DFT results

MoWTa₂Si₈ (010) [Cmm2, orthorhombic], 8.0 Å thin film; r2SCAN; work function φ 4.36 eV
ordered Hf₀.₅Ti₀.₅N (001) [Pmmn, orthorhombic], 18.7 Å thin film; PBE; work function φ 3.64 eV
AgCuAl3 [P3m1], (11-20) surface, 8.4 Å film; SCAN; work function φ 4.53 eV
alpha-Ti (101̄0) [P6₃/mmc, hexagonal], 12.7 Å thin film; PBE; work function φ 3.88 eV; vs observed: Ti (P63/mmc): work function 4.3 eV
hcp Zn (101̄0) [P6₃/mmc, hexagonal], 13.6 Å thin film; PBEsol; work function φ 4.36 eV; vs observed: Zn (P63/mmc): work function 4.307 eV (photoelectric)
MnPBr (100) [Pca2₁, orthorhombic], 8.8 Å thin film; LDA (remark: not the ground state); work function φ 6.04 eV
WReS₄ [Pm, monoclinic], 2D sheet, 1-layer; MS2; work function φ 4.46 eV
Al₂NiCo (001) [P2₁, monoclinic], 18.3 Å thin film; vdW-DF2; work function φ 4.40 eV
orthorhombic CuSrO₂ (001), 6.0 Å thin film; WC; work function φ 3.15 eV
Ta₂ZrSi₆ (001) [C222, orthorhombic], 13.4 Å thin film; r2SCAN; work function φ 4.13 eV
TiS (101̄0) [P6₃/mmc, hexagonal], 8.3 Å thin film; PBEsol; work function φ 3.95 eV
fluorite-type CuAl₂ (110), 8.2 Å thin film; PBE; work function φ 4.51 eV
SnMn₃ (0001) [P6₃/mmc, hexagonal], 4.2 Å thin film; PBE; work function φ 4.40 eV
RuOCl₂, Fe replacing Ru in a sheet, doped with 25% iron, biaxially strained in-plane by -1%; PBE (remark: doubtful: the k-mesh, or the interpolation on it, may be too coarse); work function φ 6.23 eV
TaNbBi2 [Imm2], (010) surface, 3.9 Å film; WC; work function φ 4.67 eV
CoNiGeSi [P21/m], (010) surface, 6.5 Å film; LDA; work function φ 4.65 eV
IrTiO₄ (010) [Cmmm, orthorhombic], 12.9 Å thin film; PBEsol; work function φ 5.91 eV
Zn₂PBr [P3m1, trigonal], 2D sheet, layer count 2; LDA; work function φ 4.41 eV
β-ZnPd (101) [P4/mmm, tetragonal], 8.9 Å thin film; PBE; work function φ 4.65 eV
AlRu, (110) slab, approximately 11 Å thick; PBE; work function φ 4.71 eV
AuCuSn2 [Pnnm], (010) surface, 7.2 Å film; LDA; work function φ 4.54 eV
beta-SbO₂ (100) [C2/c, monoclinic], 8.7 Å thin film; PBE; work function φ 6.84 eV
Heusler InAg₂Li (110), 7.1 Å thin film; PBE (remark: doubtful: the cell's symmetry or starting geometry may have kept it from a lower structure); work function φ 4.10 eV
BiCu (112̄0) [P6₃/mmc, hexagonal], 6.5 Å thin film; PBEsol; work function φ 4.41 eV